Computed values

magnesium zinc oxide Mg2ZnO3 (space group P-3m1); AFQMC on cohesion (against r2SCAN); change in cohesive energy on going from DFT to auxiliary-field QMC: -0.07 eV/atom